Simulation summary

DFT-r2SCAN predicts that rutile germanium dioxide (P42/mnm) has an O–Ge distance to the 2 nearest Ge neighbors of 1.89 angstrom, an O–Ge bond-stretching stiffness for each of the 2 Ge atoms closest to O of 8.7 eV/Å², a 3rd shortest O–Ge interatomic distance of 1.91 angstrom and an O–Ge stretching force constant for the 3rd nearest Ge atom of 6.1 eV/Å².